{"formula": "amorphous oxide with a metal composition of In:Ga:Zn = 2:1:2", "case": "Ga atom (bonded to 5 O at 1.88 to 2.06 Å), pristine, quenched model 7", "xc": "r²SCAN", "remark": "such values missed their lab check; a learned potential made the glass", "⁷¹Ga NMR quadrupolar coupling parameter C_Q [MHz]": -16.8, "electric-field-gradient (EFG) asymmetry η": 0.28}
{"formula": "amorphous Ga-Zn oxide (Ga:Zn = 1:1)", "case": "Ga atom (neighbours O at 1.84, 1.89 and 1.90 Å; H at 1.55 Å; nearest metal Ga at 2.90 Å; 1.55 Å from the defect) at an O vacancy holding one H (charge +1; as H on metal; the missing O was bonded to 3 Ga; nearest metals Ga at 1.9 Å, Ga at 2.4 Å, Ga at 2.8 Å, Zn at 2.9 Å and Zn at 3.4 Å)", "xc": "LAK on r2SCAN geometries", "remark": "such values missed their lab check; a learned potential made the glass", "⁷¹Ga NMR quadrupolar coupling parameter C_Q [MHz]": -26.6, "electric-field-gradient (EFG) asymmetry η": 0.60}
{"formula": "amorphous In-Ga oxide (In:Ga = 1:5)", "case": "Ga atom (bonded to 4 O; to 5 O without the defect; 3.94 Å from the defect) at an O vacancy holding one H (charge +1; as H on metal; the missing O was bonded to 1 In and 2 Ga; nearest metals Ga at 1.7 Å, In at 2.2 Å, Ga at 2.8 Å, Ga at 3.0 Å and Ga at 3.3 Å)", "xc": "r²SCAN", "remark": "such values missed their lab check; a learned potential made the glass; includes a lasting rearrangement of the glass", "⁷¹Ga NMR quadrupolar coupling parameter C_Q [MHz]": 19.7, "electric-field-gradient (EFG) asymmetry η": 0.82}
{"formula": "amorphous gallium-zinc oxide (2:1 Ga:Zn)", "case": "Ga atom (bonded to 4 O; 3.43 Å from the defect) at an O vacancy holding one H (charge -1; as H on metal; the missing O was bonded to 3 Ga; nearest metals Ga at 1.6 Å, Ga at 1.7 Å, Ga at 2.2 Å, Zn at 3.3 Å and Ga at 3.5 Å)", "xc": "r²SCAN", "remark": "such values missed their lab check; a learned potential made the glass; metals trap two of the electrons", "⁷¹Ga NMR quadrupolar coupling parameter C_Q [MHz]": 19.9, "electric-field-gradient (EFG) asymmetry η": 0.89}